Calculated properties

amorphous In-Zn-O with In:Zn = 1:2, Zn atom (bonded to 4 O; 2.24 Å from the defect) at an O vacancy (charge +2; the missing O was bonded to 1 In and 3 Zn; nearest metals Zn at 1.6 Å, Zn at 2.2 Å, Zn at 2.2 Å, In at 3.2 Å and In at 3.3 Å) by r2SCAN (remark: not checked against measurements; a learned potential made the glass; includes a lasting rearrangement of the glass; without the cell's charged background, about 0.2 eV higher per unit of positive charge; with the core hole its sign may differ) => initial-state contribution to the Zn 1s binding energy shift from the average over Zn atoms in the defect-free film -0.07 eV, initial-state Zn 1s core-level binding energy shift relative to the same atom in the defect-free structure -0.09 eV
the reaction SiHN(C(CH3)(NCH3))(CH3)* → Me-amd* + SiH* on Co(0001), Me-amd: N,N'-dimethylacetamidinate by harmonic transition-state theory on RPBE//rev-vdW-DF2 => log10 k$_{f}$(200 °C) in s⁻¹ 10.7, log10 k$_{f}$(300 °C) in s⁻¹ 11.1, log10 k$_{f}$(400 °C) in s⁻¹ 11.4, log10 of the site-normalized backward rate constant in s⁻¹ at unit coverages, 300 °C 10.1
m-HfO$_{2}$, substitutional Ir on the Hf site (IrHf), charge 0, spin 1/2, about C1 symmetry, nucleus: O with 1 Ir at 2.09 Å and 3 Hf at 2.17 to 2.29 Å, 2.09 Å from the atom with the most spin by PBEsol on HSE06 geometries => ¹⁷O hyperfine coupling (A$_{xx}$ + A$_{yy}$ + A$_{zz}$)/3 -10.6 MHz, ¹⁷O dipolar hyperfine coupling T (A∥ = a$_{iso}$ + 2T) -6.91 MHz, ¹⁷O C$_{Q}$ -4.09 MHz, spin-up minus spin-down electron count in the atom's Voronoi cell 0.043 electrons
elemental Ni in bulk form (Fm-3m), etch reaction Ni(s) + 2 HCl(g) + 2 N2H4(g) → NiCl2(N2H4)2(g) + H2(g) by rev-vdW-DF2//r2SCAN+rVV10 (remark: only r2SCAN+rVV10 has a lab check's verdict; another spin state is close in energy) => overall ΔE per removed atom -1.57 eV
α-SiO$_{2}$ (cristobalite) (101) functionalized with 4.9 NH$_{2}$ groups per nm², etch step (*O)3Si(NH2) + HF(g) + HF(g) → (*O)3SiF + HF(g) + NH3(g) (HF replacing NH2, with a second HF as the proton's relay), A$_{cell}$ = 1.63 nm² by HSE06-D3(BJ)//r2SCAN+rVV10 with a CCSD(T) cluster correction (remark: r2SCAN+rVV10 missed its lab check on barriers; the surface is metastable, as it has a lower form) => activation energy E$_{a}$ with respect to the adsorbed reactant state 0.58 eV, transition-state energy minus the sum of the isolated reactant energies -0.70 eV, reverse barrier height measured from the adsorbed product state 0.75 eV, maximum energy increase from any state to any later state along the reaction path, counting desorption 0.77 eV
pristine Mo(110), C atom (bonded to H, 2 C and Ru; one of 5 alike) of intact adsorbed RuCp2, areal coverage of 0.89 per square nanometer by PBEsol ΔSCF on r2SCAN+rVV10 geometries (remark: not checked against measurements; partly dissociated, with a bond stretched by over 18%) => vacuum-referenced C 1s binding-energy shift (work function of the adsorbate-free surface added) vs. C bonded to H, 2 C and Ru in gas-phase bis(cyclopentadienyl)ruthenium -0.74 eV
transition structure for formation of SiHBr$_{3}$ and SiBr(CH$_{3}$)$_{3}$ via gas-phase ligand exchange of SiBr$_{4}$ with SiH(CH$_{3}$)$_{3}$, singlet reaction channel by ωB97X-D3(BJ) => forming Si–Br bond length 2.74 angstrom, Mayer bond order between the bond-forming Si and Br atoms 0.41
zinc blende AlN co-doped with 25% Zn and 25% Ge on the cation sites, σ = 0, single SQS configuration, Al$_{24}$Zn$_{12}$Ge$_{12}$N$_{48}$ by LDA (remark: not checked against measurements) => unit-cell parameter a 4.401 angstrom
reaction Ta(NH2)Cp2* → Ta(NH2)(Cp)* + (Cp)* on N-terminated ε-TaN(10-11) by harmonic transition-state theory on optB88-vdW//rev-vdW-DF2 (remark: the same calculation in rev-vdW-DF2 missed its lab check on barriers) => log10 k$_{f}$(200 °C) in s⁻¹ 11.0, log10 k$_{f}$(300 °C) in s⁻¹ 11.4, log10 k$_{f}$(400 °C) in s⁻¹ 11.7, log10 of the site-normalized backward rate constant in s⁻¹ at unit coverages, 300 °C 3.2
NbSi2 (P6222), Pt migration by the vacancy mechanism, on Si's site, paired with a vacancy of Si by PBEsol on r2SCAN geometries (remark: not checked against measurements) => binding energy of the solute–vacancy pair (positive values mean binding) 0.32 eV
a shorted capacitor of tetragonal (P4mm) KNbO3 (001) between Co-ended CoAl(001) electrodes, 16 cation planes thick, ending in NbO2 below and KO above, CsCl-type CoAl strained to fit the film, abrupt single-domain model, polarized toward the top interface, reached by spontaneous reversal from the opposite polarity, planes counted from the interface that the polarization points away from by r2SCAN+rVV10 (remark: not checked against measurements) => plane-resolved DOS at E = E$_{F}$ in cation plane no. 1 0.15 per eV per cation, plane-resolved DOS at E = E$_{F}$ in cation plane no. 2 0.0033 per eV per cation, plane-resolved DOS at E = E$_{F}$ in cation plane no. 3 0.014 per eV per cation, plane-resolved DOS at E = E$_{F}$ in cation plane no. 4 0.00027 per eV per cation, plane-resolved DOS at E = E$_{F}$ in cation plane no. 5 0.0016 per eV per cation, plane-resolved DOS at E = E$_{F}$ in cation plane no. 6 2.7e-05 per eV per cation
anatase TiO$_{2}$(001) hydroxylated to 4.7 terminal OH groups/nm², C atom (in C4H12N, which has no bond to the surface; bonded to 2 H and 2 C; one of 2 alike) of reacted BuNH2 (turned into C4H12N (with H from the slab, with no bond to the surface)), areal coverage of 0.78 per square nanometer by HSE06 ΔSCF on r2SCAN+rVV10 geometries (remark: not checked against measurements; the real surface's full reconstruction is left out; other products may be lower) => core-level C 1s binding-energy shift (relative to C bonded to 2 H and 2 C in gaseous BuNH2, a mean over 2 such atoms) 0.16 eV
aqueous conversion of [Pb(SO4)(OH)(H2O)]⁻ (distorted trigonal pyramidal, singlet, ligand bound by 1 sulfuryl O) to [Pb(SO4)(OH)(H2O)2]⁻ (seesaw, singlet, ligand bound by 1 sulfuryl O), balanced by liquid water; ligand, in any protonation state: sulfate by r2SCAN-D4/SMD//B3LYP-D4 with no outer waters (remark: not checked against measurements) => change in standard Gibbs free energy at 25 °C 10.9 kJ mol⁻¹
solid Sc(C12H19N2)3 (C12H19N2 has SMILES CC(C)N=C(C#CC1CC1)[N-]C(C)C), ordered P$\bar{1}$ representation of a disordered molecular crystal, 2-formula-unit primitive cell, hypothetically packed as in the analogous Ho compound by PBE0-D4//rev-vdW-DF2 (remark: the same calculation in rev-vdW-DF2 missed its lab check on differences between like compounds) => sublimation energy at 0 K without ZPE 158.7 kJ mol⁻¹, sublimation enthalpy at 298 K, estimated as the static lattice energy magnitude minus 2RT 153.8 kJ mol⁻¹, D4 contribution to ΔE$_{sub}$ (static) 205.3 kJ mol⁻¹
4H-SiC, defect pair of substitutional As on the Si site and H in an interstitial position (As$_{\mathrm{Si}}$–H$_{\mathrm{i}}$), at the h site of Si, total magnetic moment 0 μ_B for q = +2 and 1 μ_B for q = +1, metastable configuration for q = +1 by r2SCAN (remark: a lower electronic state was found; one charge is never the lowest (negative U); the pair isn't bound at some charges; one vibration describes it poorly; from an extrapolated curve; such barriers missed their lab check, and real ones can be far lower) => electron capture barrier E$_{b}$ (classical, CCD, initial charge state q = +2) 0.03 eV, Marcus barrier for conduction-band electron capture by the +2 charge state 0.08 eV, non-radiative hole-capture barrier by Marcus theory, starting from charge state +1 0.01 eV
zinc blende GaAs (F$\bar{4}$3m, cubic), defect pair of antisite Ga on the As sublattice and H in an interstitial position (Ga$_{\mathrm{As}}$–H$_{\mathrm{i}}$), charge 0, spin 1/2, about Cs symmetry, nucleus: As with 4 Ga at 2.44 to 2.46 Å, 4.11 Å from the atom with the most spin, mean of 2 alike by HSE06 => arsenic-75 quadrupolar coupling constant C$_{Q}$ 12.4 MHz, asymmetry parameter of the electric-field-gradient (EFG) tensor 0.20, spin-up minus spin-down electron count in the atom's Voronoi cell 0.039 electrons, s-orbital spin population in the atom's PAW sphere 0.002 electrons, integrated p spin density inside the atomic PAW sphere 0.019 electrons, d-orbital spin population in the atom's PAW sphere 0.001 electrons
aqueous reaction in which water splits the Si-O bond of the Ga-silicate cluster SiF$_{3}$-OGa(OH)$_{2}$(H$_{2}$O), associative pathway in pure water, 3 extra explicit H2O by ωB97M-V/SMD//B3LYP-D4 (remark: this method missed its lab check; the metal has fewer neighbors than in many solids, so may react far more easily than its film; the metal may hold too few waters; forms with a further bridge, which can be much lower, were left out) => Δ‡G at 25 °C (greatest increase from the reactants or any preceding local minimum) 37.9 kJ mol⁻¹, log10 k (Eyring, per bond, k in s⁻¹, 25 °C, pure water) 6.1
Tl_i in amorphous Al$_{2}$O$_{3}$, defect charge +1, ensemble average over cells by HSE06 on r2SCAN geometries (remark: not checked against measurements; a learned potential made the glass; a lower path may be missing; the glass settles at the lowest site, which raises the barrier) => barrier for 10 Å migration out of its deepest site 4.63 eV
amorphous In-Ga-O with In:Ga = 1:5, O atom (bonded to 2 In and 1 Ga at 1.81 to 2.15 Å), pristine, quenched model 5 by HSE06 on r2SCAN geometries (remark: such values missed their lab check; a learned potential made the glass; the sign means little, as η is near 1) => oxygen-17 quadrupolar coupling C_Q 4.03 MHz
ordered In$_{0.25}$Al$_{0.75}$P (P$\bar{4}$3m, cubic), substitutional Ti on the Al site (TiAl), chemically ordered alloy, elemental reservoirs (Δμ$_{i}$ = 0 for all species) by HSE06 (remark: a hybrid suits this metal reservoir poorly; not checked against measurements) => defect formation enthalpy with the Fermi energy at midgap 0.45 eV, energetically most favorable charge state, Fermi level halfway between VBM and CBM 0.00 e, formation energy in the +1 charge state with the Fermi level at the valence band maximum -0.36 eV, formation energy in the 0 charge state with the Fermi level at the valence band maximum 0.45 eV, formation energy in the -1 charge state with the Fermi level at the valence band maximum 2.43 eV
bare monoclinic ZrO2(-111), reaction InMe3 → InMe2* + Me* (dissociative adsorption), 1.33 nm² cell by HSE06-D3(BJ)//r2SCAN+rVV10 => calculated initial band gap E$_{g}$ of the thin slab with its surface states 5.25 eV, ε$_{HOMO}$ of the starting slab relative to the vacuum level -7.57 eV, slab LUMO energy relative to vacuum before the reaction step -2.32 eV, calculated post-reaction bandgap of the thin slab with surface states included and the products still adsorbed 3.77 eV
Al$_{3}$Hf intermetallic (I4/mmm, tetragonal), freestanding [001]-oriented nanowire, 0.77 nm in diameter,, D0_22, 24-atom repeat unit (Al$_{18}$Hf$_{6}$), T = 300 K, axial transport by r2SCAN (remark: not checked against measurements; partly reconstructed from the ideal cut; magnetic here, unlike the bulk, perhaps spuriously; functionals differ widely on its moments; its moments gain little, and may vanish with more k-points) => ballistic conductance at E − E$_{F}$ = -0.2 eV 1.78 G₀, ballistic conductance at E − E$_{F}$ = -0.1 eV 2.30 G₀, ballistic conductance at E − E$_{F}$ = +0.1 eV 1.18 G₀, ballistic conductance at E − E$_{F}$ = +0.2 eV 1.51 G₀
amorphous In-Ga-Zn oxide (In:Ga:Zn = 2:1:3), O atom (neighbours Ga at 1.85 Å (which has 4 O), In at 2.22 Å (5 O), In at 2.34 Å (6 O)), defect-free, quenched sample 1, 1 eV broadening, energy scale calibrated to ZnO's measured peak by r2SCAN with a full core hole (remark: not checked against measurements; a learned potential made the glass) => O K-edge σ$_{abs}$ at peak 1 of 4 0.86 Mb, σ$_{peak}$ (O K-edge, 2nd of 4 peaks) 0.86 Mb, O K-edge XANES intensity at the top of peak 3 of 4 (as a cross section) 0.94 Mb, O K-edge absorption cross section at the 4th of 4 peaks 0.33 Mb
hydroxylated α-Al2O3(0001), with 15.3 bridging OH per nm², Pt atom (in a molecule with no bond to the surface; bonded to 8 C) of intact adsorbed Pt(MeCp)Me3, coverage 0.73 per nm² by HSE06 ΔSCF on r2SCAN+rVV10 geometries (remark: its lab check passed, but had no case like this; its calibration, in a metal, may not carry over; less sure for a transition metal in a compound) => Pt 4f7/2 binding energy (referenced to the vacuum level of the adsorbate-free surface, calibrated to one measured line) 78.27 eV